Simulation summary

crystal & symmetry & case & method & V/N [Å³/atom] \\
\hline
hexagonal LuAgIn & #189 & no spin & r2SCAN & 22.0 \\